Simulation summary

When the neutral O vacancy (site 2 of 3) in Ti₃Se₂O₄ (C2) (supercell of 27 atoms) is calculated with HSEsol (remark: doubtful), the calculated largest spacing between adjacent energy levels near the Fermi level is 1.783 eV.
When As at the S position in ZnS (Cmc2₁) (25% As doping, -1% biaxial strain in the (101̄0) plane) is calculated with PBE+D3 (remark: doubtful), the calculated largest spacing between adjacent energy levels near the Fermi level is 0.669 eV and the calculated highest occupied to lowest unoccupied eigenvalue gap is 0.000 eV. Experimentally, undoped ZnS (zinc blende, F-43m) has a band gap of 3.68 eV (direct, bulk).
When SnGeSiN₄ (Cc) is calculated with r2SCANh, the calculated largest spacing between adjacent energy levels near the Fermi level is 2.850 eV and the calculated highest occupied to lowest unoccupied eigenvalue gap is 2.850 eV.
When a 2D slab of BiSb₃Se₆ is calculated with r2SCAN, the calculated largest spacing between adjacent energy levels near the Fermi level is 0.830 eV and the calculated highest occupied to lowest unoccupied eigenvalue gap is 0.830 eV.